DFT results

PBEsol run on diffusion of the interstitial F along the Σ3 (111)[1-10] symmetric tilt grain boundary in CsCl-type IrAl (remark: not checked against measurements; some host atoms leave their sites in the lowest form) finished: activation energy for migration along [11̄0] = 1.01 eV, activation energy for migration along [112̄] = 1.01 eV, migration barrier along the easiest direction, referenced to bulk = 0.62 eV, migration barrier in the easiest direction minus the bulk's, plus the segregation energy = -2.85 eV
ωB97M-V/C-PCM//B3LYP-D4 run on aqueous cleavage of the Si-O bond of Si(OH)-O at a bridgehead of the cage Si(OSiH2O)3SiH (a cluster model of SiO2) by water (helped by H3PO4), 3 further explicit waters, etchant at 1 mol/L, associative path (remark: this method missed its lab check) finished: Gibbs free energy of association of the separated reactants into the reactant complex at 25 °C = 27.3 kJ mol⁻¹, free energy of TS1 (Si–O formation with H transfer) relative to the isolated reactants at 25 °C = 103.5 kJ mol⁻¹, ΔG of the adduct intermediate with respect to the separate reactants at 25 °C = 94.8 kJ mol⁻¹, Gibbs energy of the Si–O cleavage/H-transfer transition state TS2 at 25 °C relative to the reactants at infinite separation = 90.0 kJ mol⁻¹, product-complex free energy at 25 °C, referenced to the free reactants = 27.3 kJ mol⁻¹
HSE06 run on cubic Y2O3 (Ia-3), Ge on Y's site next to Zr on Y's site, charge +1, spin 1/2, on the Y site with 6 O at a mean 2.28 Å and the Y site with 6 O at a mean 2.28 Å, about C1 symmetry, nucleus: Zr with 6 O at 2.00 to 2.21 Å, part of the defect, 3.87 Å from the atom with the most spin (remark: this charge is never the stable one; the isotropic part is numerically unsure by about 3 MHz; the isotropic part lacks core polarization) finished: isotropic component of the ⁹¹Zr hyperfine tensor = 1.46 MHz
HSE06 on r2SCAN geometries run on gallium zinc oxide (amorphous, 2 Ga per 1 Zn), O atom (bonded to 2 Ga and 1 Zn at 1.82 to 1.98 Å) (the higher in coupling of 2 such), defect-free, quenched sample 8 (remark: such values missed their lab check; a learned potential made the glass) finished: ¹⁷O quadrupole coupling constant (C_Q) = 6.16 MHz
rev-vdW-DF2 run on bare monoclinic ZrO2(-111), band of the Zr-O stretch of O bonded to Mo and Zr (mixed with the Mo-O stretch of O bonded to Mo and three Zr; Mo-Cl stretch of Cl bonded to Mo; one mode per cell) at the reacting site after the step MoO2Cl2 → MoO2Cl* + Cl*, 1.3 nm² cell (remark: the product may have lower forms) finished: mean length of the bonds involved in the stretch = 2.327 Å
HSE06 run on near-interfacial oxygen vacancy in the SiO₂/GaN(11̄00) system, 3.9 Å into the amorphous SiO2 from interface 1, at a site bonded to 2 Si, Fermi level at the VBM of GaN, against O2 molecules (remark: one site in one model; not checked against measurements) finished: E_form(q = +2) = 3.13 eV, E_form(q = +1) = 4.62 eV, E_form(q = 0) = 4.99 eV
RPBE ΔSCF on r2SCAN+rVV10 geometries run on Ru(0001), with a quarter layer of O in hcp hollows (2×2), C atom (in C8H20N2Si; bonded to N and 3 C; C-N 1.47 Å, C-C 1.53 Å) of reacted SiH2(NHtBu)2 (split into C8H20N2Si (on O and Ru) and 2 × H (on Ru)), coverage 0.57 per nm² (remark: not checked against measurements; other products may be lower) finished: core-level C 1s binding-energy shift (relative to C bonded to N and 3 C in gaseous SiH2(NHtBu)2, after adding the adsorbate-free surface's work function) = -0.47 eV
r2SCAN+rVV10 run on α-cristobalite SiO₂(101) surface with 4.9 single silanol groups/nm², reaction O-AlMe2* + glycol → O-AlMe(OCH2CH2OH)* + CH4 (co-reactant's ligand exchange; following O-H* + AlMe3 → O-AlMe2* + CH4; the grafted Al is bonded to one O and one OH of the surface), 1.63 nm² cell finished: d_Al–O (newly formed bond, final state) = 1.74 Å, d_H–O (newly formed bond, final state) = 1.00 Å
ωB97X-D3(BJ) run on Ta(CH₃)₃Cl₂ + CH₃CH₂OH → Ta(CH₃CH₂O)(CH₃)₂Cl₂ + CH₄ (gas-phase protonolysis) finished: first reactant's reacting Ta–C bond length = 2.14 Å, Mayer bond order (MBO) of the reactive Ta–C bond in the first reactant = 1.10, Hirshfeld charge of Ta in the first reactant = 0.68 e, length of the reacting H–O bond in the second reactant = 0.96 Å, Mayer bond order (MBO) of the reactive H–O bond in the second reactant = 0.98
rev-vdW-DF2 run on adsorbate-free Rh(111) surface, ordered monolayer of the carboxylic acid C12H22O2 (R-COOH → RCOO* + ½ H2, R = undec-10-enyl), 5.36 molecules per nm², 1 per cell (remark: this kind of calculation missed its lab check) finished: adlayer thickness from the outermost atom of the uncoated surface to that of the adsorbates, disregarding hydrogen = 16.4 Å
r2SCAN+rVV10 run on β-Si₃N₄(0001) (NH₂: 6.0 nm⁻², NH: 6.0 nm⁻²), band of the C-C stretch of CH2 bonded to C and Si (mixed with the C-C stretch of CH3 bonded to C; rock of CH3 bonded to C; the lower in wavenumber of 2 such; one mode per cell) at the reacting site after the step N-H* + Si(nPr)(OMe)3 → N-Si(nPr)(OMe)2* + MeOH, 1.5 nm² cell (remark: such values missed their lab check in r2SCAN+rVV10; the product may have lower forms) finished: vibrational frequency in the harmonic approximation = 907 cm-1, harmonic frequency with H replaced by D = 718 cm-1
r2SCAN run on TiBaO₃(001) slab (P4mm, tetragonal), tetragonal perovskite structure, 16.5 Å slab, relaxed in the 1×1 cell, cut between atomic planes 1.97 Å apart, with O outermost on one side and Ba on the other, on the side cut with O outermost, for the O atom 2.01 Å below the outermost atom (remark: in r2SCAN the structure is unstable, or nearly so, even before it's strained; may depend on the slab's thickness) finished: outward displacement from the ideal bulk position = -0.11 Å, lateral displacement relative to the bulk-terminated position = 0.03 Å, q_Bader = -1.27 e, closest O-Ti contact = 1.847 Å
r2SCAN run on ZrHfO₄ (Pc, monoclinic), C_{O}–Sc_{Hf} pair, an ordered alloy, in its lowest form at each charge (remark: the pair may not be bound; not checked against measurements) finished: min eig(P_ij), elastic dipole tensor, q = -3, E_F − E_VBM = 0 (positive for expansion) = 5.9 eV, intermediate principal double-force moment of the defect (elastic dipole, positive = expansive), charge -3, Fermi level at the top of the valence band = 19.5 eV, most positive principal value of the elastic dipole tensor for charge state -3, Fermi level pinned at the VBM (positive for an expansive defect) = 20.0 eV
r2SCAN+rVV10 run on LaCl₃(101̄0), reaction La* + 3 Cl* + 2 H2(g) → La vacancy + LaH2Cl(g) + 2 HCl(g) at a top La atom (originally bonded to 8 Cl), 1.96 nm² cell (remark: this method missed its lab check on which materials etch) finished: total reaction energy per atom removed = 9.93 eV
r2SCAN run on Be-substituted GaAlAs₂ (P-4m2, 12.5% of the Ga sublattice, dopant concentration 1.4×10²¹ cm⁻³), ordered alloy, periodic array of neutral dopants, at the undoped r2SCAN lattice (remark: the same calculation in HSE06 missed its lab check) finished: spin-orbit correction to the optical mass of the rigid-band host at equal hole concentration = 19 %
harmonic transition-state theory on optB88-vdW//rev-vdW-DF2 run on the reaction Al(EtCp)Cl* → Al(EtCp)* + Cl* on Al-terminated NiAl(100) (remark: the same calculation in rev-vdW-DF2 missed its lab check on barriers; an adsorbate's ring lies on the surface, and has nearly left its metal) finished: log10 k_fwd (s⁻¹) at 200 °C = 8.3, log10 k_fwd (s⁻¹) at 300 °C = 9.1, log10 k_fwd (s⁻¹) at 400 °C = 9.7, log10 of the site-normalized backward rate constant in s⁻¹ at unit coverages, 300 °C = 8.1
r2SCAN-D4//ωB97X-D3(BJ) run on reactant-side complex (gas-phase protolysis, MoCl₃F₂ + HF → MoCl₂F₃ + HCl), doublet (remark: not checked against measurements) finished: relative enthalpy ΔH at 298 K (isolated reactants taken as zero) = -40.8 kJ mol⁻¹
optB88-vdW on rev-vdW-DF2 geometries run on bare Ir(111), ordered monolayer of the carboxylic acid C7H6O2 (R-COOH → RCOO* + ½ H2, R = phenyl), 5.24 molecules per nm², 2 per cell (remark: not checked against measurements; a thicker slab probably binds a little more strongly) finished: ΔE_rxn per molecule (vs uncoated surface + gas, negative if favourable) = -1.26 eV
PW6B95-D3(BJ)//ωB97X-D3(BJ) run on gas-phase Rh(hfac)(CO)₂ + SiH₂Cl₂ oxidative addition yielding Rh(SiH₂Cl)(hfac)Cl(CO)₂, hfac: hexafluoroacetylacetonate (remark: the same calculation in ωB97M-V missed its lab check on transition metals' reaction enthalpies; a species has a lower, rearranged form) finished: reaction enthalpy ΔH_r (298 K) = 53.1 kJ mol⁻¹
rev-vdW-DF2//r2SCAN+rVV10 run on hydroxylated monoclinic HfO2(001), with 7.6 bridging OH per nm², reaction O-H* + O-InMe2* → (O)2InMe* + CH4 (later ligand exchange; following O-H* + InMe3 → O-InMe2* + CH4; the grafted In is bonded to two O of the surface), 1.06 nm² cell (remark: not checked against measurements) finished: reaction energy to the separated products = -0.13 eV, reaction energy to the bound products, pre-desorption = -0.32 eV, gaseous product desorption energy = 0.20 eV
r2SCAN+rVV10 run on fivefold site on the (100) surface of ScF₃, ligand transfer F* + Sn(acac)2 → acac* + SnF(acac), which hands acac to a top Sc atom (originally bonded to 5 F), 1.62 nm² cell (remark: this method missed its lab check on barriers; a higher saddle may lie on the way; a lower path may exist; the product has a lower form; the saddle covers only a later part of the step) finished: overall activation barrier including product desorption (maximum energy increase from any state to a subsequent one) = 2.07 eV
HSE06 run on sapphire (Al₂O₃), Hf_{Al}–Hf_{Al} pair, charge 0, spin 1, about Ci symmetry, nucleus: O with 3 Al at 1.84 to 2.11 Å and 1 Hf at 2.11 Å, 2.11 Å from the atom with the most spin, mean of 2 alike (remark: the ground state is unsure) finished: isotropic ¹⁷O hyperfine constant A_iso = -1.63 MHz, anisotropic part b of the ¹⁷O hyperfine interaction (A∥ = a_iso + 2b) = -2.19 MHz, ¹⁷O C_Q = 2.68 MHz, quadrupolar asymmetry parameter η_Q = 0.55, net spin within the atom's Voronoi cell = 0.053 electrons, p-orbital spin population in the atom's PAW sphere = 0.012 electrons
r2SCAN run on SiC (P6₃mc, hexagonal), W on Si's site at the Si core of the basal 30° Shockley partial, 4H polytype, Burgers vector 1/3⟨1-100⟩, line along ⟨11-20⟩, glide plane (0001), core structure: glide set, with its core atoms paired along the line, one defect per 12.3 Å of line finished: shortest interatomic distance to W at the core in charge state +1 = 2.01 Å, q_Löwdin(W) at the dislocation core, defect charge q = +1 = 1.20 e, Hirshfeld magnetic moment of W at the dislocation core in charge state +1 = 0.67 μB, distance from the dislocation core center to the most stable site, q = +1 = 2.7 Å, percentage excess in Voronoi volume, in the pristine core, at its preferred site in charge state +1 = 4.3 %
r2SCAN run on indium gallium oxide (amorphous, 1 In per 2 Ga), Ga atom (bonded to 5 O; 3.56 Å from the defect) at interstitial H (charge +1; as a hydroxyl; nearest metals Ga at 2.3 Å, Ga at 2.4 Å, In at 2.8 Å, Ga at 3.0 Å and Ga at 3.0 Å) (remark: such values missed their lab check; a learned potential made the glass; the sign means little, as η is near 1) finished: ⁷¹Ga quadrupolar coupling constant C_Q = -9.3 MHz, η_Q = 0.99
r2SCAN molecular dynamics run on monolayer MoS₂ with 2.9 F per nm² added, recoil ejection of F from the surface, kick along the outward normal to the F atom, which has 1 F-Mo bond to the surface and is outermost, 1.40 nm² cell at 0 K, one trajectory after a recoil of 5.591 eV finished: highest force resisting the escape of F from the surface = 3.35 eV/Å, outward normal displacement of F at peak force = 0.53 Å, trajectory angle to the surface normal upon detachment of the fluorine = 27 °, parallel kinetic energy E_∥ of F on clearing the surface = 0.22 eV, slab kinetic energy as the F atom clears the surface = 0.53 eV, maximum atomic displacement in the slab as the F atom clears the surface = 0.47 Å
r2SCAN run on amorphous mixed oxide of indium, gallium and zinc in the atomic proportions 1:3:6, Zn atom (bonded to 4 O; to 5 O without the defect; 3.57 Å from the defect) at interstitial H (charge -1; as a hydroxyl; nearest metals Zn at 2.2 Å, Zn at 2.4 Å, Ga at 2.4 Å, Zn at 2.7 Å and Zn at 2.8 Å) (remark: not checked against measurements; a learned potential made the glass; metals trap two of the electrons, and in HSE06 such forms are almost never as stable as charge +1; includes a lasting rearrangement of the glass; without the cell's charged background, about 0.2 eV higher per unit of positive charge; with the core hole its sign may differ) finished: Zn 1s BE shift (initial state only) vs. mean Zn BE of the defect-free film = 0.18 eV, initial-state contribution to the Zn 1s binding energy shift, referenced to the same atom with no defect present = -0.09 eV
transition-state theory on HSE06-D3(BJ)//r2SCAN+rVV10 run on fluorinated (101̄0) facet of wurtzite-phase ZnO carrying 11.9 F per square nanometre, ligand transfer F* + SiF3Cl → Cl* + SiF4, which hands Cl to a top Zn atom (originally bonded to 4 F and 1 O), 1.34 nm² cell (remark: r2SCAN+rVV10 missed its lab check on barriers; a higher saddle may lie on the way; other bonds change too; the saddle covers only a later part of the step; the saddle may be that of another motion; the surface is metastable, as it has a lower form) finished: log10 of the reaction rate per free site (s⁻¹) from the gas at 1 Torr and 150 °C = -0.3, log10 of the reaction rate per free site (s⁻¹) from the gas at 1 Torr and 250 °C = -0.5, log10 of the reaction rate per free site (s⁻¹) from the gas at 1 Torr and 350 °C = -0.6, log10(k/s⁻¹) from an intermediate at 150 °C = 6.6, log10(k/s⁻¹) from an intermediate at 250 °C = 7.9, log10(k/s⁻¹) from an intermediate at 350 °C = 8.8
LC-ωPBE-D3(BJ)/SMD//B3LYP-D4 with no outer waters run on the aqueous equilibrium [Ru(OH)4(H2O)2] + C6H8O7 ⇌ [Ru(C6H5O7)(OH)(H2O)2] + 3 H2O, ligand, in any protonation state: citrate (remark: not checked against measurements, and ωB97M-V/SMD's mean absolute error on binding constants is 9.3 log units) finished: log10(K_eq) at T = 25 °C = 16.9
optB88-vdW//rev-vdW-DF2 run on RuCl₄ adsorbed on Ru/Si-terminated CsCl-type RuSi(110) precovered with 6.2 Cl per nm², 0.97 nm² cell (remark: the same calculation in rev-vdW-DF2 missed its lab check on clean surfaces; the surface itself rearranges; the layer rearranges into a higher form than its reference, and a lower one may exist; an adsorbed state may be short-lived; the search may have missed a lower arrangement of the layer) finished: adsorption energy, with more negative values meaning stronger binding = -2.24 eV, adsorption energy relative to that on the clean surface (positive = destabilized) = 2.03 eV
B3LYP-D4/C-PCM run on third transition state in the aqueous cleavage of the Si-Ge bond of Si(OH)3-GeH3 (a cluster model of SiGe) by F⁻ with NH4⁺, 3 further explicit waters, etchant at 1 mol/L, its parts already together, associative path; at this point: H transfer finished: Si–Ge(leaving group) distance = 4.142 Å, imaginary frequency magnitude = 1352 cm-1
DD-r2SCAN run on Si2N2O (Cmc21), B on Si's site next to B on Si's site, in its lowest form at each charge (remark: the pair may not be bound; not checked against measurements) finished: min eig(P_ij), elastic dipole tensor, q = -2, E_F − E_VBM = 0 (positive for expansion) = -13.6 eV, intermediate principal double-force moment of the defect (elastic dipole, positive = expansive), charge -2, Fermi level at the top of the valence band = -11.3 eV, most positive principal value of the elastic dipole tensor for charge state -2, Fermi level pinned at the VBM (positive for an expansive defect) = -9.5 eV
r2SCAN on HSE06 geometries run on GaN, Li_{Ga}–Liᵢ pair, charge 0, spin 1/2, about Cs symmetry, nucleus: Ga with 4 N at 1.93 to 1.96 Å, 1.94 Å from the atom with the most spin finished: C_Q(⁶⁹Ga) = 14.0 MHz, net spin within the atom's Voronoi cell = -0.009 electrons